r2SCAN run on iridium monosilicide in Pnma, one F atom captured by the Ir monovacancy, F next to 1 Si and 1 Ir finished: energy quantum of the softest of the three localised fluorine vibrations with the host held fixed = 29 meV, F vibrational energy ħω (middle of three modes, frozen host lattice) = 46 meV, energy of the highest of the three local vibrational modes of F in a frozen host lattice = 55 meV
PBEsol run on rhodium in Fm-3m, randomly distributed Ge_Rh substitutional defects, 5.8 per 100 lattice sites finished: density of states at the Fermi level = 1.2 states/(eV atom)
r2SCAN run on Mo on Al's site near the interface of amorphous Al2O3 on amorphous InGaZnO4, 0.6 Å into the amorphous Al2O3 from interface 2, at a site bonded to 4 O (remark: one site in one model; shallow levels aren't counted; includes a wider rearrangement of the stack) finished: stable charge state across the a-InGaZnO4 band gap = 3 e
r²SCAN-D4//ωB97X-D3(BJ) run on gaseous AsMe2(OiPr), name: isopropoxydimethylarsine (remark: not checked against measurements) finished: vertical ionization energy = 8.48 eV, IP_ad = 7.80 eV